| crystal | space group | case | functional | remark | result |
|---|---|---|---|---|---|
| V2Te | P4/nmm | I_Te, 1 out of 8 | rVV10 | - | density of states within about 0.4 eV of the Fermi energy 0.893 states/eV per atom |
| Bi3IrO7 | Cmcm | Cl_O (site 2 of 4), 1 out of 28 | DFT-PBEsol | - | density of states within about 0.4 eV of the Fermi energy 0.331 states/eV per atom |
| Si5CGe4 | P1 | P substituting for Ge (site 4 of 4), 1 in 12 | DFT-PBEsol | doubtful: this method may have relaxed the cell to another structure than the given one | density of states within about 0.4 eV of the Fermi energy 0.107 states/eV per atom |
| Al7CuY2 | P4mm | neutral Al_Y (next to 16 Al), calculated in a cell of 30 atoms | optPBE-vdW | - | density of states within about 0.4 eV of the Fermi energy 0.355 states/eV per atom |
| TaSc2C2 | C2/c | - | vdW-DF-cx | - | density of states within about 0.4 eV of the Fermi energy 0.440 states/eV per atom |
| Ca3La3Sn4 | Amm2 | - | AM05 | - | density of states within about 0.4 eV of the Fermi energy 0.649 states/eV per atom |
| Y8PTe4Se3 | R-3m | neutral He_i, calculated in a cell of 32 atoms | DFT-HSE06 | - | density of states within about 0.4 eV of the Fermi energy 0.314 states/eV per atom |
| TaRu2RhAl2 | P4mm | - | DFT-PBEsol | - | density of states within about 0.4 eV of the Fermi energy 0.582 states/eV per atom |
| Cr5Te4Se4 | C2/m | - | DFT-PBEsol | - | density of states within about 0.4 eV of the Fermi energy 0.442 states/eV per atom; electron spin polarization in an energy window around E_F 72.33 %; highest spin magnetic moment among all atomic sites 2.867 μB |
| IrZnGa4 | I4/mcm | neutral Zn-on-Ga antisite, 24-atom cell | DFT-r2SCAN | - | density of states within about 0.4 eV of the Fermi energy 0.400 states/eV per atom |
| Ti3NTe | Cmcm | neutral Va_Ti (site 1 of 2), calculated in a cell of 30 atoms | optPBE-vdW | - | density of states within about 0.4 eV of the Fermi energy 0.736 states/eV per atom |
| B2 AlCo | - | - | SCAN | - | density of states within about 0.4 eV of the Fermi energy 0.448 states/eV per atom |
| Ga2ZnSc3 | P-3m1 | - | vdW-DF3-opt1 | - | density of states within about 0.4 eV of the Fermi energy 0.607 states/eV per atom |
| Sc2PAs | R-3m | Sb substituting for P, 1 in 13 | DFT (LDA) | - | density of states within about 0.4 eV of the Fermi energy 0.170 states/eV per atom |
| Co6Fe5Mn | C2/m | Ni_Co (next to 6 Fe and 2 Mn), 1 out of 12 | DFT-r2SCAN | - | density of states within about 0.4 eV of the Fermi energy 0.398 states/eV per atom; electron spin polarization in an energy window around E_F -28.72 %; total magnetic moment per cell 57.62 μB; highest spin magnetic moment among all atomic sites 3.531 μB |
| TaMn3 | P3m1 | neutral Mn vacancy (site 2 of 5), 36-atom cell | DFT-r2SCAN | not the ground state; doubtful: the cells may be in different spin or electronic states, so their differences needn't come from the stated change | density of states within about 0.4 eV of the Fermi energy 0.844 states/eV per atom; electron spin polarization in an energy window around E_F -10.52 %; total magnetic moment per cell 33.73 μB |
| V2GaC | P63/mmc | Ta substituting for V, 25% Ta | DFT-HSE06 | - | density of states within about 0.4 eV of the Fermi energy 0.398 states/eV per atom |
| AgRh2Se4 | I41/amd | Cl_Se, 1 out of 16 | DFT-PBEsol | - | density of states within about 0.4 eV of the Fermi energy 0.443 states/eV per atom |
| Np2Se5 | P42/nmc | - | rVV10 | - | density of states within about 0.4 eV of the Fermi energy 1.199 states/eV per atom; electron spin polarization in an energy window around E_F 87.69 % |
| Mo2NbTa3 | P4/mmm | neutral Va_Mo, calculated in a cell of 24 atoms | DFT-r2SCAN | - | density of states within about 0.4 eV of the Fermi energy 0.970 states/eV per atom |
| IrLaSiN | P4/nmm | Al_Si, 1 out of 8 | r2SCAN+D3(BJ)-ATM+SOC | - | density of states within about 0.4 eV of the Fermi energy 0.328 states/eV per atom |
| GaAu2Y3 | P4/mmm | - | DFT-r2SCAN | - | density of states within about 0.4 eV of the Fermi energy 0.553 states/eV per atom |
| MgMoIr2 | P4/mmm | W substituting for Mo, 1 in 8 | DFT-PBEsol | - | density of states within about 0.4 eV of the Fermi energy 0.581 states/eV per atom |
| 211 MAX phase AlNb2C | - | Be_Al, 1 out of 8 | HSE12s | - | density of states within about 0.4 eV of the Fermi energy 0.303 states/eV per atom |
| WNb2TaS8 | Pmm2 | - | optB88-vdW | - | density of states within about 0.4 eV of the Fermi energy 0.550 states/eV per atom |
| PdPt3Fe4 | P4/mmm | - | r2SCAN+rVV10 | - | density of states within about 0.4 eV of the Fermi energy 0.619 states/eV per atom; electron spin polarization in an energy window around E_F -57.33 %; highest spin magnetic moment among all atomic sites 3.285 μB |
| Zr6MnSi2 | P31m | - | SCAN+rVV10 | - | density of states within about 0.4 eV of the Fermi energy 1.026 states/eV per atom |
| Cu3Pt4 | R3 | Pd_Pt (site 1 of 2), 1 out of 16 | vdW-DF2 | - | density of states within about 0.4 eV of the Fermi energy 0.779 states/eV per atom |
| C54 TiSi2 | Fddd | Ge substituting for Si, 1 in 24 | DFT-HSE06 | - | density of states within about 0.4 eV of the Fermi energy 0.291 states/eV per atom |
| CuBa2N2 | I4/mmm | - | vdW-DF3-opt1 | - | density of states within about 0.4 eV of the Fermi energy 0.586 states/eV per atom |
| GaZn7La2 | P-4m2 | neutral Va_Zn (site 4 of 5), calculated in a cell of 30 atoms | r2SCAN+SOC | - | density of states within about 0.4 eV of the Fermi energy 0.578 states/eV per atom |
| NiVLaP2 | I-4m2 | neutral Va_P, calculated in a cell of 25 atoms | DFT-HSE06 | - | density of states within about 0.4 eV of the Fermi energy 0.286 states/eV per atom; electron spin polarization in an energy window around E_F 35.24 %; total magnetic moment per cell 11.74 μB; highest spin magnetic moment among all atomic sites 2.242 μB |